DFT results

## Ni(Me-amd)2 adsorbed on Ni/Si-terminated NiSi(111) precovered with 7.8 Ni per nm², 1.54 nm² cell, Me-amd: N,N'-dimethylacetamidinate
rev-vdW-DF2 results
remark: the surface itself rearranges
shortest adsorbate-to-substrate Ni–Si bond distance: 2.26 Å
shortest bond between an Ni atom of the adsorbate and an Ni atom of the surface: 2.34 Å
shortest adsorbate-to-substrate N–Ni bond distance: 1.93 Å
shortest adsorbate-to-substrate N–Si bond distance: 1.83 Å
longest Ni–N bond in the adsorbed species: 2.06 Å
longest C–N bond in the adsorbed species: 1.48 Å